DFT results

The Cl–vacancy complex in Ti in P63/mmc (Cl coordination: 5 Ti, incl. E_f(vacancy), Cl source: HCl, H2 released) was studied in r2SCAN+rVV10 on rescaled r2SCAN geometries (remark: not checked against measurements), where its energy of solution ΔE_sol (ZPE not included) equals 1.39 eV and its zero-point-corrected dissolution energy (zero-point term from r²SCAN) equals 1.39 eV.